Calculated properties

Q: What does RPBE give for diffusion of the interstitial Al along the Σ5 (310)[001] symmetric tilt grain boundary in rock-salt TiN (remark: not checked against measurements)?
A: The segregation energy from the same defect in bulk TiN (negative if bound) is -6.16 eV.